{"compound": "orthorhombic NbW2MoB4", "space_group": "Amm2, no. 38", "system": "aluminum incorporated on the boron sublattice (site 1 of 3), 1 of 12 replaced", "method": "PET-OMat-S (machine-learned potential)", "ΔE_sub [eV]": 2.70}